Calculated properties

Formula  Symmetry  Functional  Remark  Piezoelectric constant e14 [C/m2]  Piezoelectric constant e16 [C/m2]  Piezoelectric constant e21 [C/m2]  Piezoelectric constant e22 [C/m2]  Piezoelectric constant e23 [C/m2]  Piezoelectric constant e25 [C/m2]
Ba2BiO4  C2  r2SCAN  signs depend on the cell's orientation  0.07  -0.06  0.01  -0.20  -0.01  -0.02